r2SCAN gives trigonal CHfSiSn [P3m1] a volumetric mass density of 7.463 g/cc, a mean distance to the closest neighbouring atom of 2.131 angstrom, a lattice parameter along the a axis of 3.333 angstrom, a lattice parameter c of 7.799 angstrom and a mean distance d_avg of the 4 nearest atoms from the Hf site of 2.854 angstrom.
r2SCAN gives monoclinic strontium gallium sulfide SrGa₄S₇ [C2/c] a volumetric mass density of 3.328 g/cc, a mean distance to the closest neighbouring atom of 2.310 angstrom, a lattice parameter along the a axis of 16.54 angstrom, a cell length b of 10.88 angstrom, a lattice parameter c of 6.826 angstrom and a lattice angle β of the conventional cell of 106.1 deg.
PBEsol predicts that In4BPSb4 [R3m] has a volumetric mass density of 5.479 g/cc, a mean distance to the closest neighbouring atom of 2.609 angstrom, a lattice parameter along the a axis of 4.381 angstrom, a lattice parameter c of 54.06 angstrom and a mean distance d_avg of the 4 nearest atoms from the B site of 2.488 angstrom.
Experiment gives SiC (phase not stated) a density of 3.17 g/cm³ (298 K, synthetic). r2SCAN gives monoclinic carborundum (SiC) [C2/m] a volumetric mass density of 3.076 g/cc, a mean distance to the closest neighbouring atom of 1.760 angstrom, a lattice parameter along the a axis of 10.14 angstrom, a cell length b of 3.095 angstrom, a lattice parameter c of 5.589 angstrom and a lattice angle β of the conventional cell of 99.28 deg.